Within PBEsol, the band of the Zn-O stretch of O bonded to Ga, In and Zn (mixed with the In-O stretch of O bonded to Ga, In and Zn; skeletal bend at Ga bonded to five O; one mode per cell) at the reacting site after the step O-H* + ZnEt2 → O-ZnEt* + C2H6 on a-InGaZnO4 surface at a coverage of 6.9 OH/nm² (slab model with a cell area of 1.2 nm²) (remark: such values missed their lab check in r2SCAN+rVV10; one small patch, and a learned potential made the glass; the product may have lower forms) is found to have a ν̃_harm of 677 cm⁻¹.